1. BiLi$_4$Ag$_2$Sb (P4/nmm, No. 129), periodic 2/2 multilayer: PET-MAD-S 1.6 (machine-learned potential) (remark: doubtful: the cells may differ in a second way, such as a distortion that only some of them made, so their differences needn't come from the stated change) E$_{form}$ -0.41 eV per atom
2. CrVS$_4$ (I-4, No. 82), periodic 1/1 multilayer: TPSS (remark: doubtful: it includes the strain energy of another functional's geometry) E$_{form}$ -0.43 eV per atom
3. W$_2$NbTaS$_4$Se$_4$ (Pm, No. 6), periodic 1/1 multilayer: r2SCAN+D3(BJ) E$_{form}$ -0.94 eV per atom
4. NbTaC$_2$ (P-3m1, No. 164): GGA-PBEsol E$_{form}$ -0.56 eV per atom
5. ZnPdTiHf (P4mm, No. 99), periodic 3/3 multilayer: MACE-MPA-0 (machine-learned potential) E$_{form}$ -0.37 eV per atom
6. AgNaCl$_2$ (P4/mmm, No. 123), periodic 3/3 multilayer: PET-MAD-S 1.6+D3(BJ) (machine-learned potential) E$_{form}$ -1.42 eV per atom
7. Sn$_2$GeSiO$_8$ (Cmmm, No. 65): r²SCAN E$_{form}$ -2.05 eV per atom
8. YIrMg (Imma): GGA-PBEsol E$_{form}$ -0.45 eV per atom
9. CaPbCl4 (R-3m), 2 + 2 superlattice: GGA-PBEsol E$_{form}$ -1.80 eV per atom
10. trigonal Nb2 S1 Se1 Te2 (#156): LDA (remark: doubtful: it includes the strain energy of another functional's geometry) E$_{form}$ -0.74 eV per atom
11. Sc2ZrAs2Se2 (Pmmm): GGA-PBEsol E$_{form}$ -1.28 eV per atom
12. Ag$_2$Na$_2$TeSe (P4mm, No. 99), periodic 1/1 multilayer: GGA-PBEsol E$_{form}$ -0.55 eV per atom
13. PdPtTe$_2$Se$_2$ (Pm, No. 6): optB88-vdW E$_{form}$ -0.26 eV per atom
14. AlPtHf$_2$ (Pmmm, No. 47): r²SCAN E$_{form}$ -0.70 eV per atom
15. bismuth sulfide (Bi$_2$S$_3$), nanosheet: PET-OMat-S+D3(BJ) (machine-learned potential) E$_{form}$ -0.41 eV per atom
16. HfNbZrCN$_2$ (Pmmn, No. 59), periodic 2/2 multilayer: PET-OMat-S (machine-learned potential) E$_{form}$ -1.31 eV per atom
17. MoTiSiGe (P-6m2, No. 187), periodic 2/2 multilayer: r²SCAN E$_{form}$ -0.27 eV per atom
18. Sn$_4$S$_3$Se$_4$Te (P3m1, No. 156): rev-vdW-DF2 E$_{form}$ -0.34 eV per atom
19. AlPS$_2$Se$_2$ (P-4, No. 81): r2SCAN+D3(BJ) (remark: doubtful: it includes the strain energy of another functional's geometry) E$_{form}$ -0.61 eV per atom
20. VGeSi (F222, No. 22): SevenNet-l3i5 (machine-learned potential) E$_{form}$ -0.30 eV per atom
21. ZrTaCN (P4/mmm): LAK (remark: doubtful: it includes the strain energy of another functional's geometry) E$_{form}$ -1.14 eV per atom
22. AlVScAs (Pmn2$_1$, No. 31): GGA-PBE (remark: doubtful: it includes the strain energy of another functional's geometry) E$_{form}$ -0.45 eV per atom
23. MnFeW2Si4 (Pmc21), 2 + 2 superlattice: GGA-PBEsol E$_{form}$ -0.12 eV per atom
24. CdMnPI (P3m1, No. 156): MACE-MPA-0 (machine-learned potential) E$_{form}$ -0.12 eV per atom